Calculated properties

According to r2SCAN meta-GGA, RuPdPt2 [P4/mmm] has a formation energy of 0.0 eV/atom.
According to r2SCAN meta-GGA, Zn2SiSe4 [I-42m, tetragonal] has a field gradient Vzz (Zn) of 0.52 ×10²¹ V/m², a field gradient's asymmetry (Zn) of 0.00, a quadrupole coupling size (Zn) of 1.54 MHz, a highest NQR line (Zn) of 0.462 MHz, a field gradient Vzz (Si) of 0.28 ×10²¹ V/m² and a field gradient's asymmetry (Si) of 0.00.
According to r2SCAN meta-GGA, TlAmMo2O8 [P4/nnc] has a hole mass (along c) of 50 m_e.
At the r2SCAN meta-GGA level, MgSc2Nb3N6 [C2/m, monoclinic] shows a field gradient Vzz (Mg) of 0.47 ×10²¹ V/m², a field gradient's asymmetry (Mg) of 0.61, a quadrupole coupling size (Mg) of 2.25 MHz, a highest NQR line (Mg) of 0.636 MHz, a field gradient Vzz (Sc) of -0.61 ×10²¹ V/m² and a field gradient's asymmetry (Sc) of 0.08.